crystal	space group	functional	result
Tl2SeOF4	Cmcm	r2SCAN + spin-orbit coupling	valence-band spin splitting 0.00 meV; k-linear spin-splitting coefficient of the valence band 0.00 eV Å; conduction-electron spin splitting 0.00 meV; linear spin-splitting coefficient of the conduction band 0.00 eV Å
C12H14N2O3S	P-1	r2SCAN + spin-orbit coupling	valence-band spin splitting 0.00 meV; k-linear spin-splitting coefficient of the valence band 0.00 eV Å; conduction-electron spin splitting 0.00 meV; linear spin-splitting coefficient of the conduction band 0.00 eV Å
Rb2PoBr6	I4/m, tetragonal	r2SCAN + spin-orbit coupling	valence-band spin splitting 0.00 meV; k-linear spin-splitting coefficient of the valence band 0.00 eV Å; conduction-electron spin splitting 0.00 meV; linear spin-splitting coefficient of the conduction band 0.00 eV Å
Ca5VN5	Pbcm	r2SCAN + spin-orbit coupling	valence-band spin splitting 0.00 meV; k-linear spin-splitting coefficient of the valence band 0.00 eV Å; conduction-electron spin splitting 0.00 meV; linear spin-splitting coefficient of the conduction band 0.00 eV Å
Pb2InBr5	P21/c	r2SCAN + spin-orbit coupling	valence-band spin splitting 0.00 meV; k-linear spin-splitting coefficient of the valence band 0.00 eV Å; conduction-electron spin splitting 0.00 meV; linear spin-splitting coefficient of the conduction band 0.00 eV Å
KNa2GaI4	P2/m, monoclinic	r2SCAN + spin-orbit coupling	valence-band spin splitting 0.00 meV; k-linear spin-splitting coefficient of the valence band 0.00 eV Å; conduction-electron spin splitting 0.00 meV; linear spin-splitting coefficient of the conduction band 0.00 eV Å
SO2Cl2 (sulfuryl chloride)	Fdd2, orthorhombic	r2SCAN + spin-orbit coupling	valence-band spin splitting 4 meV; conduction-electron spin splitting 0.00 meV
K3GaF6 (potassium hexafluorogallate)	P2_1/c, monoclinic	r2SCAN + spin-orbit coupling	valence-band spin splitting 0.00 meV; k-linear spin-splitting coefficient of the valence band 0.00 eV Å; conduction-electron spin splitting 0.00 meV; linear spin-splitting coefficient of the conduction band 0.00 eV Å
Pb3Si2B6O16	P-1, triclinic	r2SCAN + spin-orbit coupling	valence-band spin splitting 0.00 meV; k-linear spin-splitting coefficient of the valence band 0.00 eV Å; conduction-electron spin splitting 0.00 meV; linear spin-splitting coefficient of the conduction band 0.00 eV Å
UB2O6 (uranyl metaborate)	C2/c, monoclinic	r2SCAN + spin-orbit coupling	valence-band spin splitting 0.00 meV; k-linear spin-splitting coefficient of the valence band 0.00 eV Å; conduction-electron spin splitting 0.00 meV; linear spin-splitting coefficient of the conduction band 0.00 eV Å
K3PbIn3Br8	R-3m, rhombohedral	r2SCAN + spin-orbit coupling	valence-band spin splitting 0.00 meV; k-linear spin-splitting coefficient of the valence band 0.00 eV Å; conduction-electron spin splitting 0.00 meV; linear spin-splitting coefficient of the conduction band 0.00 eV Å
LiVRuSi	F-43m, cubic	r2SCAN + spin-orbit coupling	valence-band spin splitting 0.00 meV; conduction-electron spin splitting 0.00 meV
AgPaCl6	C2/m, monoclinic	r2SCAN + spin-orbit coupling	valence-band spin splitting 0.00 meV; k-linear spin-splitting coefficient of the valence band 0.00 eV Å; conduction-electron spin splitting 0.00 meV; linear spin-splitting coefficient of the conduction band 0.00 eV Å
BaSrYBiO6	F-43m	r2SCAN + spin-orbit coupling	valence-band spin splitting 0.00 meV; conduction-electron spin splitting 0.00 meV
Rb3I2Br	Immm, orthorhombic	r2SCAN + spin-orbit coupling	valence-band spin splitting 0.00 meV; k-linear spin-splitting coefficient of the valence band 0.00 eV Å; conduction-electron spin splitting 0.00 meV; linear spin-splitting coefficient of the conduction band 0.00 eV Å
C15H12N2O4S	P-1, triclinic	r2SCAN + spin-orbit coupling	valence-band spin splitting 0.00 meV; k-linear spin-splitting coefficient of the valence band 0.00 eV Å; conduction-electron spin splitting 0.00 meV; linear spin-splitting coefficient of the conduction band 0.00 eV Å